Computed values

r2SCAN+rVV10 run on KCa2La5Eu4 [P-3m1] finished: mean surface energy of the equilibrium shape = 0.43 J/m², share of the equilibrium shape on its main form of face = 52 %, flatness of the equilibrium shape = 2.61, elongation of the equilibrium shape = 1, sphericity of the equilibrium shape = 0.79, formation energy of a 5 nm particle = 0.204 eV per atom
r2SCAN+rVV10 run on Cs2ZrSnTe4 (111) [P2/m] finished: ionization potential = 3.54 eV
DFT (r2SCAN) run on KZr2N3 [I4/mmm] finished: shear modulus = 58 GPa, Young's modulus = 154 GPa
r2SCAN+U run on TiVO4 [I41md] finished: density = 4.45 g/cm³
DFT (r2SCAN) run on Ga2Ti5N3 [R-3m] finished: volume = 12.2 Å³ per atom
r2SCAN+rVV10 run on Cs4PdTe2Br2 (100) [Cmmm] (remark: perhaps lowered by a distortion) finished: surface energy = 0.35 J/m²
G0W0 with spin-orbit coupling run on Sr4Bi2O [I4/mmm] finished: computed band gap = 1.42 eV
DFT (r2SCAN) run on K3BaTa2W2O12 [Pn-3m] finished: volume = 12.7 Å³ per atom
DFT (r2SCAN) run on silicon triboride (SiB3) [Imma] finished: bulk modulus = 163 GPa
DFT (r2SCAN) run on CaAs2O6 [P-31m] finished: energy of formation = -1.94 eV per atom
DFT (r2SCAN) run on MnAlAs2 [P3m1] finished: volume = 20.9 Å³ per atom
hybrid DFT (HSE06) run on LiCuZnSiS4 [I-4] finished: computed least direct gap = 3.62 eV, density = 3.24 g/cm³, energy above competing phases = 13 meV/atom